With BEEF-vdW, we obtain for tetragonal Sc3Si2 (No. 127) a density of states N(E) averaged over approximately E_F ± 0.2 eV of 1.040 states/eV per atom.

With HSE06, we obtain for Sr2ZnAsBi (Cmc21) a computed electronic band gap of 0.61 eV.

Calculations on rhombohedral BaVF6 (No. 166) with r2SCAN-L yield an E_form of -3.48 eV/atom.

Calculations on orthorhombic LaBiAl2O6 (No. 44) (+1.5% uniaxial strain along [100]) with HSE06+BSE yield a n_BSE(589 nm) of 2.337.

With PET-MAD-S 1.6 (machine-learned potential), we obtain for orthorhombic NbZrW (No. 74) a frequency of the lowest Γ-point optical mode (negative values denote imaginary frequencies) of 63.32 cm^-1.

With r2SCAN+SOC, we obtain for tetragonal WTa2Al (No. 131) a density of states N(E) averaged over approximately E_F ± 0.2 eV of 1.087 states/eV per atom.

With MS1, we obtain for orthorhombic RuPtO4 (No. 65) (+2.4% biaxial strain in the (001) plane, other dimensions held) a density of states N(E) averaged over approximately E_F ± 0.2 eV of 0.581 states/eV per atom, a strain energy of 18.80 meV per atom and an average of the two in-plane principal stresses (tension taken as positive) of 11.68 GPa.

Calculations on BaSr3Ag4In4 (Pm) with PBEsol yield a density of states N(E) averaged over approximately E_F ± 0.4 eV of 0.593 states/eV per atom, a modulus of rigidity (Hill average) of 14.48 GPa, a modulus of elasticity (Hill average) of 39.13 GPa, a VRH Poisson's ratio of 0.351, a polycrystalline longitudinal sound velocity of 3.096 km s⁻¹ and an aggregate shear-wave velocity V_S of 1.483 km s⁻¹.

Calculations on CuPt-ordered In2SbAs (R3m) with optB88-vdW yield a volume of 32.8 Å3/atom.

Calculations on B2 RuAl (Pm-3m) with PBEsol (remark: without LO-TO splitting) yield a highest optical phonon frequency at Γ of 323 cm^-1.

With TM, we obtain for hexagonal Ta4Al3 (No. 191) a density of states N(E) averaged over approximately E_F ± 0.2 eV of 0.800 states/eV per atom.

Calculations on orthorhombic LaPdZn2Si (No. 44) with TM yield an E_form of -0.62 eV/atom.

Calculations on cubic Tl4AsBi3 (No. 215) with r2SCAN (remark: without LO-TO splitting) yield a highest optical phonon frequency at Γ of 154 cm^-1.

Calculations on tetragonal AgHg2AlTe4 (No. 121) (at 1.5 GPa) with HSE06 yield a lattice parameter a of 6.407 Å, a cell parameter along the c axis of 12.46 Å, a ρ of 6.794 g/cm3, an average nearest-neighbor distance ⟨d_NN⟩ of 2.682 Å, a shortest bond length from Hg to its first coordination sphere of 2.808 Å and a first-shell Hg bond distance (max.) of 2.808 Å.

Calculations on tetragonal Zn3Al (No. 139) with PBEsol yield a density of states N(E) averaged over approximately E_F ± 0.2 eV of 0.306 states/eV per atom, an average electron speed at the Fermi level of 14.11 10⁵ m/s, a modulus of rigidity (Hill average) of 15.69 GPa, a modulus of elasticity (Hill average) of 44.38 GPa, a c11 of 153.8 GPa and a c12 of 55.89 GPa.

Calculations on orthorhombic SO2 (No. 41) (at 2 GPa) with HSE06+D3 yield a computed electronic band gap of 4.09 eV.

With PET-OMat-S (machine-learned potential), we obtain for orthorhombic NaLiTe (No. 62) an E_form of -1.01 eV/atom.

With PBEsol, we obtain for cubic Cu3Ni (No. 225) a density of states N(E) averaged over approximately E_F ± 0.2 eV of 0.407 states/eV per atom and an average electron speed at the Fermi level of 5.947 10⁵ m/s.

With optB88-vdW, we obtain for tetragonal LaAg2 (No. 139) a frequency of the lowest Γ-point optical mode (negative values denote imaginary frequencies) of 83.46 cm^-1.

Calculations on tetragonal EuZn2GaSi (No. 107) with HSE06 yield a frequency of the lowest Γ-point optical mode (negative values denote imaginary frequencies) of 88.37 cm^-1.

Calculations on tetragonal RhCu4Al5 (No. 83) with LDA yield an E_form of -0.41 eV/atom.

With LDA, we obtain for tetragonal RuRhGa2 (No. 123) a volume of 13.1 Å3/atom.

With PBEsol, we obtain for Hf6CuAg5 (Cmm2) a density of states N(E) averaged over approximately E_F ± 0.4 eV of 0.507 states/eV per atom.

With rigid-ion Morse (force field), we obtain for cubic ordered Mg0.25Zn0.75O (No. 215) (at 4 GPa) a volume of 11.5 Å3/atom.